First-principles data

| crystal | symmetry | case | experimental value | functional | remark | result |
|---|---|---|---|---|---|---|
| wurtzite BeO | P63mc | -1% uniaxial strain along [1-100] | unstrained BeO (P63mc): static permittivity = 6.5 (298 K) | DFT-r2SCAN | - | low-frequency dielectric constant 7 |
| OsRuSe$_4$ | P2$_1$/c | - | - | PET-OMAD-S (machine-learned potential) | - | ΔE$_f$ -0.4 eV atom⁻¹ |
| MgNi4Sb | F-43m | - | - | OFR2 | doubtful: it includes the strain energy of another functional's geometry | ΔE$_f$ -0.1 eV atom⁻¹ |
| CdBi$_2$PbO$_6$ | R3 | - | - | DFT-PBEsol | - | ΔE$_f$ -1.1 eV atom⁻¹ |
| Na$_2$LiCe$_3$S$_6$ | C2/m | - | - | HSE03 | - | calculated E$_{gap}$ 2.0 eV |
| BeCdSe$_2$ | Pna2$_1$ | - | - | DFT-PBEsol | - | highest Γ-point phonon frequency of the simulation cell 507.8 cm⁻¹ |
| AsSeCl | C2/m | - | - | PET-MAD-S 1.6+D3(BJ) (machine-learned potential) | - | ΔE$_f$ -0.4 eV atom⁻¹ |
| TiTaZn$_4$ | P4/mmm | - | - | DFT-HSE06 | - | softest optical mode frequency at q = 0 (negative if unstable) 83.76 cm⁻¹ |
| ScHfN$_2$ | P6$_3$/mmc | - | - | PET-OMat-S (machine-learned potential) | - | θ$_D$ from elastic constants 584.4 K |
| TaTi$_2$N$_3$ | Amm2 | - | - | PET-OMAD-S (machine-learned potential) | without LO-TO splitting | highest optical phonon frequency at Γ 563 cm⁻¹ |
| WZrC$_2$ | R-3m | - | - | HISS+SOC | - | mean atomic volume 11 Å³/atom |
| InGaS$_2$Se | Cmc2$_1$ | -2.25% uniaxial strain along [010], other dimensions held | - | SevenNet-0+D3(BJ) (machine-learned potential) | - | strain-induced change in total energy 1.348 meV/atom; tension-positive uniaxial stress -0.875 GPa |
| TaW$_2$MoAs$_4$ | Pmm2 | - | - | HISS | - | calculated E$_{gap}$ 0.0 eV |
| hafnium(IV) silicate | P6$_3$mc | - | HfSiO4 (tetragonal, I41/amd): density = 7 g/cm³ (298 K) | DFT-r2SCAN | - | mass density 3.278 g cm⁻³; nearest-neighbor distance averaged over all atoms 1.670 angstrom; a 5.794 angstrom; unit cell dimension c 9.430 angstrom; ⟨d⟩ from the Hf site to its 4 NNs 1.925 angstrom |
| WMoGa | I4mm | - | - | DFT-PBEsol | - | orientationally averaged ρλ figure of merit 9.429 10⁻¹⁶ Ω m²; ρλ figure of merit for basal-plane transport 10.61 10⁻¹⁶ Ω m²; (ρλ)_c 7.715 10⁻¹⁶ Ω m²; isotropic Poisson ratio (VRH) 0.311; longitudinal wave velocity of the polycrystalline aggregate 5.291 km/s; S-wave velocity of the polycrystalline material 2.768 km/s |
| MgTaAu2 | P4/mmm | on the lattice of MgTaIr2 | - | DFT-r2SCAN | - | resistivity ρ at 300 K 14 μΩ·cm |
| Tl$_2$PBi | I-42d | - | - | DFT-PBEsol | metallic, and in good metals electrons carry most of the heat; the lattice part leaves out scattering by electrons, so may be too high | softest optical mode frequency at q = 0 (negative if unstable) 11.36 cm⁻¹; c-axis lattice thermal conductivity at 300 K 0.571 W/(m·K) |
| BaSrSb$_2$O$_4$Cl$_2$ | Amm2 | - | - | evGW0@r2SCAN | - | calculated minimum direct energy gap 4.918 eV |
| barium silicofluoride | R-3 | - | - | r2SCAN+D3(BJ)-ATM | - | electron band mass 0.64 m_e |
| CaLa$_2$Ga$_3$ | P4/mmm | - | - | SevenNet-0 (machine-learned potential) | without LO-TO splitting | highest optical phonon frequency at Γ 130 cm⁻¹ |
| Al5As2P3 | R3m | - | - | B1WC | - | calculated E$_{gap}$ 2.1 eV |
| Mg4SnGeO8 | P3m1 | - | - | MACE-MPA-0 (machine-learned potential) | - | B$_0$ 103 GPa |
| W$_3$MoRu$_2$ | Cmmm | on the lattice of Nb3MoRu2 | - | MS0 | - | electronic density of states near the Fermi level (within about 0.2 eV) 0.898 states/eV per atom |
| Li$_2$HgSe | Fm-3m | - | - | DFT-HSE06 | - | calculated minimum direct energy gap 0.189 eV |